Calculated properties

According to derived from r2SCAN and from AFQMC on cohesion (with the RPA's size correction), BeCN2 (P21/c) has a cohesive energy per unit volume (AFQMC) of 0.764 eV/Å³. At the derived from r2SCAN and from AFQMC on cohesion (with the RPA's size correction) level, NaLiZnO2 (P3m1) shows a cohesive energy per unit volume (AFQMC) of 0.347 eV/Å³. According to derived from r2SCAN and from AFQMC on cohesion (with the RPA's size correction), BPO4 (C2221) has a cohesive energy per unit volume (AFQMC) of 0.577 eV/Å³. According to derived from r2SCAN and from AFQMC on cohesion (with the RPA's size correction), BeBCN3 (P1) has a cohesive energy per unit volume (AFQMC) of 0.653 eV/Å³.